Simulation summary

According to DFT-r2SCAN, the (131) surface of Cr3B2 [Cmmm] has a surface energy of 2.80 J/m2.
At the r2SCAN+rVV10 level, BaFe2Se3 [Pm] shows a share of the equilibrium shape on its main form of face of 23 % and a sphericity of the equilibrium shape of 0.87.
According to DFT-r2SCAN, RuSc2Te2 (101) [I-42d] has a work function of 3.35 eV.
At the r2SCAN+U level, Ba2IrNiO6 [I4/mmm] shows a formation energy of -1.99 eV/atom.
According to r2SCAN+rVV10, Ba3CCsF4N5 [P-42_1m] has a volume of 18.8 Å³/atom.
At the DFT-HSE06 level, AuClMg2O2 [R-3m] shows a computed least direct gap of 3.35 eV and a computed band gap with spin-orbit coupling of 3.08 eV.
At the DFT-r2SCAN level, BNi14Pd2 [I4/mmm] (remark: the magnetic order is undecided) shows a largest atomic moment of 0.84 μB, a magnetisation of 0.56 T, a size of the spin polarisation at Fermi level of 76 % and a lead of parallel spins over the best other order of 56 meV per magnetic atom.
At the DFT-HSE06 level, Ag3GdIr3NaO32S8 [C2] shows a computed least direct gap of 3.38 eV.